Q: What does r2SCAN give for Sc7Rh2Te2 in Imm2?
A: The Sc 3d PDOS at EF (states/eV/Sc atom) is 0.91, the Rh 4d PDOS at EF (states/eV/Rh atom) is 0.20, the Te 5s PDOS at EF (states/eV/Te atom) is 0.009 and the Te 5p PDOS at EF (states/eV/Te atom) is 0.042.

Task: estimate the r2SCAN+rVV10 result for Au2S in P4/nmm, tetragonal.
Answer: imaginary part of the interband dielectric function at 3 eV 8.2 and imaginary part of the interband dielectric function at 5 eV 9.9